DFT results

Formula  Space group  Theory  Result
Ruddlesden-Popper Sr$_2$SnO$_4$  I4/mmm  DFT-HSE06  average volume per atom 14.8 Å^3/atom
CaAl2Sb2O7  R32  diffusion Monte Carlo on cohesion (with LDA's fixed nodes)  diffusion Monte Carlo cohesive energy 5.36 eV per atom